{"formula": "Al2MoO6", "sg": "C2", "xc": "HSE06", "theoretical band gap [eV]": 4.23}
{"formula": "Ti5Te6", "sg": "R-3", "xc": "r2SCAN+rVV10", "theoretical band gap [eV]": 0.00}